| formula | space group | case | method | remark | axial component of the ⁴⁷Ti hyperfine tensor, (A∥ − a$_{iso}$)/2 [MHz] |
|---|---|---|---|---|---|
| wurtzite aluminium nitride | P6$_3$mc | gallium incorporated on the aluminum sublattice paired with titanium incorporated on the aluminum sublattice ($\mathrm{Ga_{Al}}$–$\mathrm{Ti_{Al}}$), charge 0, spin 1/2, about C1 symmetry, nucleus: Ti with 4 N at 1.96 to 2.05 Å, part of the defect and with the most spin | r2SCAN on HSE06 geometries | transition-metal guests' couplings missed their lab check; the orbital term is left out, and may be large; in a test radical the isotropic part was over 25% off the all-electron value | 13.7 |
| rutile titanium(IV) oxide | - | gallium incorporated on the titanium sublattice paired with the oxygen vacancy ($\mathrm{Ga_{Ti}}$–$\mathrm{V_{O}}$), charge 0, spin 1/2, about C1 symmetry, nucleus: Ti with 6 O at 2.00 to 2.02 Å, with the most spin | HSE06 | hardly checked against measurements for such a metal; the defect's images may have set the spin's place; the orbital term is left out, and may be large | 12.4 |